Simulation summary

PBEsol on HSE06 geometries run on rutile TiO2, vanadium on the Ti site, charge -1, spin 1, about D2h symmetry, nucleus: Ti with 6 O at 1.93 to 2.00 Å, 3.57 Å from the atom with the most spin, mean of 4 alike (remark: hardly checked against measurements for such a metal) finished: ⁴⁷Ti isotropic hyperfine coupling constant = -0.35 MHz, ⁴⁷Ti anisotropic hyperfine coupling b (A∥ = a + 2b) = -0.20 MHz
DFT-HSE06 run on polar orthorhombic HfO2 (space group Pca21, orthorhombic), Ti on the Hf site complexed with Zr on the Hf site (TiHf–ZrHf), charge +1, spin 1/2, about C1 symmetry, nucleus: Ti with 7 O at 1.88 to 2.27 Å, part of the defect, 2.15 Å from the atom with the most spin (remark: transition-metal guests' couplings missed their lab check; a lower, rearranged state exists; much of the isotropic part may be the PAW potential's error; the electron may be partly the host's own; the orbital term is left out, and may be large) finished: ⁴⁷Ti isotropic hyperfine coupling constant = 3.32 MHz
PBEsol on HSE06 geometries run on tetragonal SrTiO3, Co on the Ti site (CoTi), charge -2, spin 3/2, about Ci symmetry, nucleus: Ti with 6 O at 1.82 to 2.05 Å, 3.85 Å from the atom with the most spin, mean of 2 alike (remark: hardly checked against measurements for such a metal; some of the distortion may be the host's own) finished: ⁴⁷Ti isotropic hyperfine coupling constant = -1.83 MHz, ⁴⁷Ti anisotropic hyperfine coupling b (A∥ = a + 2b) = -0.30 MHz
PBEsol on HSE06 geometries run on AlN, Si on the Al site complexed with Ti on the Al site (SiAl–TiAl), charge 0, spin 1, about C1 symmetry, nucleus: Ti with 4 N at 2.06 to 2.18 Å, part of the defect and with the most spin (remark: transition-metal guests' couplings missed their lab check; much of the isotropic part may be the PAW potential's error; the orbital term is left out, and may be large) finished: ⁴⁷Ti isotropic hyperfine coupling constant = 22.4 MHz